- Zr₃Pt₆Fe₂Co (C2/m): r2SCAN speed of sound (longitudinal, polycrystalline) 4.734 km/s, polycrystalline transverse sound velocity 2.564 km/s, Debye temperature from elastic wave velocities 341.2 K
- Ba₃CuAg₂O₆ (C2/m): PBEsol speed of sound (longitudinal, polycrystalline) 4.962 km/s, polycrystalline transverse sound velocity 2.744 km/s, Debye temperature from elastic wave velocities 363.1 K